First-principles data

Compound & Space group & System & Method & Remark & Magnetic moment per atom [Bohr magnetons per atom] & measured \\
\hline
La2FeSn & #160 & - & LDA (VWN) & not the ground state & 0.34 & - \\
Rb2RuClBr5 & #107 & - & optB88-vdW & - & 0.22 & - \\
TiGe & #44 & keeping the SnGe lattice & TASK & - & 0.75 & - \\
MnCo5Ni2 & #139 & keeping the MnCo5Pt2 lattice & MS-B86bl & - & 1.78 & - \\
CsNdS2 & #194 & at p = 2 GPa & SOGGA & - & 0.75 & - \\
FeGa & Pm-3m & - & WC+SOC & - & 0.36 & - \\
Y5Co4Cu & #123 & - & rev-vdW-DF2 & doubtful & 0.04 & - \\
Mn2CoAl & #216 & ε_biax = +1.5% in the (110) plane & DFT-HSE06 & doubtful: the run may have ended in a false, metastable or unconverged electronic or spin state & 2.05 & unstrained Mn2CoAl (inverse Heusler, F-43m): saturation moment per atom = 0.5 μB \\
MnCo2Ga3 & #123 & - & HSEsol & doubtful: the cell isn't fully relaxed & 0.89 & - \\
GdBr2I & #63 & - & DFT-HSE06 & - & 1.75 & - \\
NbCo2Cu & #123 & keeping the NbRh2Cu lattice & DFT (LDA) & - & 0.00 & - \\
NiSiO3 & #148 & - & DFT-HSE06 & - & 0.40 & - \\
TiIrCoAl & #216 & at p = 4 GPa & r2SCAN+rVV10 & - & 0.25 & - \\
CoPdNi4 & #156 & +2.4% uniaxial deformation along [11-20], cell otherwise fixed & HISS & doubtful: the cell isn't fully relaxed & 0.97 & - \\
GdIrSi3 & I4mm & - & optB86b-vdW+U & - & 1.41 & - \\
LaTi2InC & #123 & - & DFT-r2SCAN & - & 0.34 & - \\